Computed values

When a shorted FeCAP made of (001)-oriented Pca21 ZrO2 and (100)-oriented, oxygen-terminated RuO2 electrodes (8 cation planes thick, rutile RuO2 strained to fit the film, abrupt single-domain model, polarization counted from cubic fluorite, polarized from bottom to top, with one O moved from the film's outermost layer into the electrode at the bottom interface, one per 80 Å², neutral cell) is calculated with r2SCAN+rVV10 (remark: not checked against measurements; an electrode reconstructed; the film's middle turned into the tetragonal phase), the distance from the emptied site to the nearest Zr (after relaxation) is 2.18 Å, the distance from the emptied site to the nearest Ru (after relaxation) is 2.00 Å, the distance from the emptied site to the nearest O (after relaxation) is 2.12 Å, the distance from the moved O to the nearest Ru (after relaxation) is 1.97 Å and the distance from the moved O to the nearest O (after relaxation) is 1.40 Å.
When ferroelectric orthorhombic (Pca2_1) ZrO2(001) sandwiched between IrAl(110) electrodes under short-circuit conditions (8 cation planes thick, CsCl-type IrAl strained to fit the film, abrupt single-domain model, polarization counted from cubic fluorite, polarized from bottom to top, with one O moved from the film's outermost layer into the electrode at the top interface, one per 80 Å², neutral cell) is calculated with r2SCAN+rVV10 (remark: not checked against measurements), the distance from the emptied site to the nearest Zr (after relaxation) is 1.77 Å, the distance from the emptied site to the nearest O (after relaxation) is 1.85 Å, the distance from the emptied site to the nearest Ir (after relaxation) is 1.98 Å, the distance from the emptied site to the nearest Al (after relaxation) is 2.98 Å, the distance from the moved O to the nearest Ir (after relaxation) is 2.09 Å and the distance from the moved O to the nearest Al (after relaxation) is 1.82 Å.